DFT results

an extra Mg atom in amorphous Ta50N32O18, relaxed from the largest voids, mean over sites
functional: r²SCAN
remark: a learned potential made the glass
Bader charge of Mg (at the easiest hop's saddle): 1.73 e
Bader volume of Mg (at the easiest hop's saddle): 5.8 Å³
magnetic moment of Mg (at the easiest hop's saddle): 0.0 μB
distance from Mg to its nearest atom (at the easiest hop's saddle): 1.94 Å

β-Si3N4 [P63/m], Mg on Si's site next to O on N's site, charge -1, on the N site with 3 Si at 1.73 Å, atom: Mg with 3 N at 1.93 Å and 1 O at 1.98 Å, part of the defect
functional: r²SCAN
Bader charge of Mg (ground state): 1.62 e

bare MgO(100) surface, surface Mg atom (bonded to 5 O, and to O of the adsorbate; 0.1 Å above the adsorbate-free surface's top heavy atom; one of 2 alike) beside reacted HCOOH (split into CHO2 (on Mg) and H (on O)), θ = 0.71 nm⁻²
functional: r²SCAN on r²SCAN+rVV10 geometries
remark: other products may be lower
Bader charge of Mg (ground state): 1.69 e
Bader charge of Mg (with the core hole, counting its charge): 2.29 e
range of the initial-state Mg 2p3/2 shifts over the like atoms (highest less lowest): 0.09 eV

OH/H-terminated Si(100)-(2×1) (one of each per dimer, all OH on the same side of the dimer row), Mg atom (bonded to 10 C, and to O of the surface) of intact adsorbed MgCp2, θ = 0.85 nm⁻²
functional: r²SCAN on r²SCAN+rVV10 geometries
Bader charge of Mg (ground state): 1.68 e
Bader charge of Mg (with the core hole, counting its charge): 2.16 e
adsorbate's gain of Bader electrons with the core hole (which overstates the charge transfer): 0.12

Pt [Fm-3m], Mg on Pt's site at the intrinsic stacking fault on (111)
functional: r²SCAN
Bader charge of Mg (on the site nearest the fault plane): 1.66 e
distance from Mg to its nearest atom (on the site nearest the fault plane): 2.769 Å
Bader charge of Mg (far from the fault): 1.66 e
distance from Mg to its nearest atom (far from the fault): 2.761 Å
relaxation volume (far from the fault): -0.6 Å³

Mo [Im-3m, no. 229], Mg replacing Mo at the peak of the γ-surface path for a 1/2[11-1] displacement on (112)
functional: r²SCAN
Bader charge of Mg (on the site nearest the fault plane): 1.54 e
distance from Mg to its nearest atom (on the site nearest the fault plane): 2.737 Å
Bader charge of Mg (far from the fault): 1.56 e
distance from Mg to its nearest atom (far from the fault): 2.776 Å
relaxation volume (far from the fault): 0.8 Å³

amorphous InGaZnO4 surface at a coverage of 6.9 OH per nm², Mg atom (in HMgO; bonded to O, and to 3 O of the surface) of the adsorbed product of the step O-Mg(C5H5)* + H2O → O-Mg(OH)* + CpH (earlier: MgCp2 binds at O-H and loses Cp as CpH), θ = 0.86 nm⁻²
functional: r²SCAN on r²SCAN+rVV10 geometries
remark: one small patch, and a learned potential made the glass; the surface is metastable, as it has a lower form; the product may have lower forms
Bader charge of Mg (ground state): 1.70 e
Bader charge of Mg (with the core hole, counting its charge): 2.30 e
adsorbate's gain of Bader electrons with the core hole (which overstates the charge transfer): 0.36

interstitial Mg in amorphous Ti42C17N41, atom relaxed after insertion at the largest voids, unweighted mean over sites
functional: r²SCAN
remark: a learned potential made the glass
Bader charge of Mg (at rest): 1.70 e
Bader volume of Mg (at rest): 5.1 Å³
magnetic moment of Mg (at rest): 0.0 μB
distance from Mg to its nearest atom (at rest): 2.08 Å

extra Mg atom in fluorosilicate glass (SiOF) with 7% F, charge state +2, averaged over cells
functional: r²SCAN
remark: the glass is a bond-switching model
Bader charge of Mg (at the start of migration): 1.80 e
net spin moment (at the start of migration): 0 μB
distance from Mg to its nearest atom (at the start of migration): 2.00 Å
strain energy of the glass (at the start of migration): 1.97 eV

Mg_i in a-SiN:H ([H] = 20 at.%), charge state 0, averaged over cells
functional: r²SCAN
remark: the glass is a bond-switching model
Bader charge of Mg (at the transition state of migration): 1.52 e
net spin moment (at the transition state of migration): 0 μB
distance from Mg to its nearest atom (at the transition state of migration): 1.88 Å
strain energy of the glass (at the transition state of migration): 5.32 eV

Al [Fm-3m, no. 225], Mg solute atom at an Al lattice site, coherent TB on (111),
functional: r²SCAN (VASP)
Bader charge of Mg (on the site nearest the fault plane): 1.5 e
shortest Mg-Al distance (on the site nearest the fault plane): 2.852 Å
displacement of Mg off its site (on the site nearest the fault plane): 0.00 Å
Bader charge of Mg (far from the fault): 1.5 e
shortest Mg-Al distance (far from the fault): 2.848 Å
displacement of Mg off its site (far from the fault): 0.00 Å

Cu [Fm-3m, no. 225], Mg replacing Cu at the peak of the γ-surface path for a 1/2[1-10] displacement on (110)
functional: r²SCAN
Bader charge of Mg (on the site nearest the fault plane): 1.58 e
distance from Mg to its nearest atom (on the site nearest the fault plane): 2.41 Å
Bader charge of Mg (far from the fault): 1.59 e
distance from Mg to its nearest atom (far from the fault): 2.58 Å
relaxation volume (far from the fault): 5.3 Å³

AlN [P63mc], Mg on Al's site at the I1 stacking fault on (0001), charge -1
functional: r²SCAN (VASP)
Bader charge of Mg (on the site nearest the fault plane): 1.6 e
shortest Mg-N distance (on the site nearest the fault plane): 2.021 Å
displacement of Mg off its site (on the site nearest the fault plane): 0.01 Å
Bader charge of Mg (far from the fault): 1.6 e
shortest Mg-N distance (far from the fault): 2.019 Å
displacement of Mg off its site (far from the fault): 0.00 Å

single Mg adatom on a free-standing pristine 1T-PtSe2 monolayer, as adsorbed
functional: r²SCAN+rVV10
Bader charge of Mg: 1.35 e
Hirshfeld moment of Mg: 0.00 μB
net spin moment: 0 μB
shortest Mg-Se distance: 2.56 Å

quartz (SiO2) [P3_221, no. 154], complex formed by magnesium at the silicon position and magnesium at the silicon position, charge -2, atom: Mg with 4 O at 1.85 to 2.03 Å, part of the defect
functional: r²SCAN
Bader charge of Mg (ground state): 1.66 e

interstitial Mg in amorphous MgAl2O4, charge state +2, averaged over cells
functional: r²SCAN
remark: a learned potential made the glass
Bader charge of Mg (at the transition state of migration): 1.75 e
net spin moment (at the transition state of migration): 0 μB
distance from Mg to its nearest atom (at the transition state of migration): 1.92 Å
strain energy of the glass (at the transition state of migration): 4.10 eV

a-SiO2 of ordinary density, built by bond switching, containing one interstitial Mg atom, charge state +2, averaged over cells
functional: r²SCAN
remark: the glass is a bond-switching model
Bader charge of Mg (at the start of migration): 1.79 e
net spin moment (at the start of migration): 0 μB
distance from Mg to its nearest atom (at the start of migration): 2.03 Å
strain energy of the glass (at the start of migration): 2.01 eV

an extra Mg atom in amorphous Zr2Al2O7, charge +2, mean over cells
functional: r²SCAN
remark: a learned potential made the glass
Bader charge of Mg (at the start of migration): 1.75 e
net spin moment (at the start of migration): 0 μB
distance from Mg to its nearest atom (at the start of migration): 1.98 Å
strain energy of the glass (at the start of migration): 2.58 eV